First-principles data

## AgAl₃AsPTe₂ [I2₁2₁2₁]
DFT-LDA results
remark: doubtful: it includes the strain energy of another functional's geometry
energy of mixing from AgAl3As2Te2 and AgAl3P2Te2 in the P-4m2 structure: 0.489 meV/atom